r²SCAN+rVV10 predicts that Ni3Pt2Co in No. 164 has a calculated energy band gap of 0.00 eV.